- interstitial H near the interface of pseudomorphic Si0.75Ge0.25 on Si(001), 6.8 Å into the Si from interface 1, bonded to 2 Si at charge +1, bonded to 1 Si at charge -1: HSE06 hybrid DFT (remark: one site in one model; shallow levels aren't counted) charge state with minimum formation energy at the Si0.75Ge0.25 VBM 1 e, stable charge q at the Si0.75Ge0.25 conduction-band edge Fermi level position -1 e
- Si dangling bond (backed by two Ge and one O) with added S near the interface of HfO2/SiO2 on Si0.75Ge0.25(001) strained to Si, in Si0.75Ge0.25, 0.4 Å from interface 4 (lower (001) face of Si0.75Ge0.25, against SiO2): HISS (remark: one site in one model; shallow levels aren't counted; a lower structure may be missing) charge state with minimum formation energy at the Si0.75Ge0.25 VBM 0.00 e, stable charge q at the Si0.75Ge0.25 conduction-band edge Fermi level position -1 e
- H interstitial near the interface of SiO2 and Si0.75Ge0.25(001) strained to Si, 0.9 Å deep in Si0.75Ge0.25 from interface 2, bonded to 2 Si in the +1 charge state and to 1 Si in the -1 state: HSE06 hybrid DFT (remark: one site in one model; shallow levels aren't counted) charge state with minimum formation energy at the Si0.75Ge0.25 VBM 1 e, stable charge q at the Si0.75Ge0.25 conduction-band edge Fermi level position -1 e